| Formula | System | Theory | Remark | Average segregation energy per impurity atom with respect to its preferred site in bulk Al3Sc (negative = favourable) [eV] |
|---|---|---|---|---|
| O at the asymmetric 35.4° grain boundary (1 -4 1)/(-11 -4 5) (Σ27) in L12 Al3Sc | minimum-energy arrangement found, solute density 1.88 atoms nm⁻² | GGA-PBEsol | not checked against measurements | -1.34 |